| crystal | space group | case | method | remark | result |
|---|---|---|---|---|---|
| tetragonal K3NaIn4Te8 | P422 | - | r²SCAN | - | electron band mass 0.28 m₀ |
| Mn3CuN | R-3m | - | PBEsol | not the ground state | net spin moment 1.06 Bohr magnetons per atom |
| monoclinic Mo4S3Se4Te | Pm | - | PBE+rVV10L | - | calculated widest gap in the density of states around EF 0.643 eV; calculated energy separation between the highest filled and lowest empty states 0.643 eV |
| Bi2O2Te | - | (101) thin film, approximately 8 Å thick, indexed in the unit cell of the ordered structure | r2SCAN+D3(BJ) | - | electron affinity 3.02 eV |